According to PET-MAD-S 1.6 (machine-learned potential), tetragonal HfO₂ (strained +5.4% in shear between [001] and [110]) (remark: without LO-TO splitting) has a highest phonon wavenumber at q = 0 (without LO–TO splitting) of 689 cm^-1. Experimentally, unstrained HfO2 (monoclinic, P21/c) has a highest zone-centre phonon of 774 cm⁻¹ (highest Raman-active mode, Raman spectroscopy).